Formula  Space group  Functional  Remark  Top optical phonon [cm⁻¹]
rhombohedral SnPbIn2Li4  R-3m, no. 166  SevenNet-l3i5 (machine-learned potential)  without LO-TO splitting  245
trigonal ordered In0.75Ga0.25Se0.75S0.25  P3m1, no. 156  LDA  without LO-TO splitting  281